First-principles data

Crystal  Symmetry  Case  Theory  Remark  Result
Ca1 P1 S3  R-3  -  RPA@r2SCAN  -  formation energy from the elements -1.25 eV/atom
Ga1 O6 Sc3  R3  -  GW (G₀W₀@r2SCAN)  -  calculated bandgap 6.64 eV
Co1 Mn1 Ni8 Pd2  P-1  +2.4% equibiaxial strain in (001)  PBEsol  -  net magnetization 0.91 Bohr magnetons per atom
Co1 Ir1 Pd1 Y4  P2/m  -  LDA  -  electronic DOS in a window of about ±0.4 eV centered on the Fermi energy 0.605 states/eV per atom
PtPd3Fe4  I4/mmm  spins alternating (110) planes  rMS-RPBEl  -  electronic DOS in a window of about ±0.4 eV centered on the Fermi energy 0.802 states/eV per atom; maximum site-projected spin moment 3.108 Bohr magnetons
Ni1 Rh5  P-3m1  -  PBEsol+DMFT  -  calculated bandgap 0.00 eV
SrP2  P21/m  -  PET-OMAD-S (machine-learned potential)  -  formation energy from the elements -0.78 eV/atom
Bi1 Cu2 La1 O2 Te2  Cmm2  ordered, space group Cmm2  r2SCAN  -  E − E(P4mm ordering) -6.894 meV atom⁻¹
C2H8N4O3  P21/c  -  optB86b-vdW  doubtful  m_h* (harmonic average over directions) 4.794 m_0
Ni2B (dinickel boride)  I4/mcm  -  HSEsol  -  electronic DOS in a window of about ±0.2 eV centered on the Fermi energy 0.371 states/eV per atom
Ni3 Pd1 Pt4  I4/mmm  -  PBEsol  -  polycrystalline shear wave velocity 2.398 km s⁻¹; Debye characteristic temperature from elastic data 337.4 K
Co1 Ir2 Zr4  R-3m  -1% equibiaxial strain in (0001)  PET-OMat-S (machine-learned potential)  -  strain energy E_s 1.710 meV atom⁻¹; ⟨σ_∥⟩ (tension positive) -1.414 GPa
Zn3N2  Fmmm  -3.6% uniaxial strain along [001], other dimensions held  PET-MAD-S 1.6 (machine-learned potential)  -  strain energy E_s 17.38 meV atom⁻¹; uniaxial stress σ (positive in tension) -14.04 GPa
Al2 La1 O6 Sc1  Imm2  +1.6% equibiaxial strain in (001)  PBEsol  -  conduction-band effective mass 1.58 m_0
W2MoSe6  P-6m2  +0.75% biaxial strain in the (0001) plane  rev-vdW-DF2  -  m_h* (harmonic average over directions) 0.950 m_0; strain energy E_s 1.472 meV atom⁻¹; ⟨σ_∥⟩ (tension positive) 1.561 GPa
Y2FeAu  P4/mmm  +0.75% biaxial strain in the (001) plane  HSE06  -  calculated bandgap 0.00 eV